Computed values

When Co_Al in wurtzite AlN (charge -2, spin 1, about C1 symmetry, nucleus: Al with 4 N at 1.81 to 1.92 Å, 3.02 Å from the atom with the most spin) is calculated with HSE06 (remark: the isotropic part lacks core polarization), the principal ²⁷Al hyperfine value (smallest in size) is 3.05 MHz, the principal ²⁷Al hyperfine value (middle in size) is 3.56 MHz and the principal ²⁷Al hyperfine value (largest in size) is 5.42 MHz.